First-principles data

According to PET-OMAD-S (machine-learned potential), a Na dopant on a Si site (site 2 of 2) in Pd2Si [P31m] (1 in every 9 substituted) has a substitution energy of 2.03 eV. According to SCAN+rVV10, a K dopant on a Ba site in CuBa2N2 [I4/mmm] (1 in every 10 substituted) (remark: doubtful: it includes the strain energy of another functional's geometry) has a substitution energy of 2.22 eV. According to GGA-PBEsol, Al substituting for Cr in NbCrN [P4/nmm] (1 in 8) has a substitution energy of 0.45 eV. At the PET-OMat-S (machine-learned potential) level, a Na dopant on a Cu site in CuBS2 [I-42d] (1 in every 10 substituted) shows a substitution energy of -0.51 eV.